| formula | functional | remark | result |
|---|---|---|---|
| lone V ad-atom directly on TaC(100), with no layer in between | RPBE | the same calculation in r2SCAN+rVV10 missed its lab check on barriers | lowest hopping diffusion barrier 0.254 eV |
| Pd/Pd(2 ML)/W(110) (single adatom, pseudomorphic film) | PBEsol | not checked against measurements; the added element's arrangement is assumed | lowest hopping diffusion barrier 0.526 eV; E$_{a}$ (exchange mechanism, adatom with surface atom) 0.926 eV |